{"formula": "N on O's site in amorphous InGaZnO4 (cooled at 3 K/ps)", "case": "at an O site originally bonded to In at 2.06 Å, In at 2.09 Å, In at 2.10 Å", "xc": "r2SCAN meta-GGA", "remark": "a learned potential made the glass; not checked against measurements, and a related check on crystals missed; a single hole may be bound too weakly; one site in one model", "donor ionization energy (+/0) [eV]": 1.10, "(0/-) acceptor level below the conduction band [eV]": 0.13, "(+/0) donor level above the valence band [eV]": 0.45, "acceptor ionization energy (0/-) [eV]": 1.43}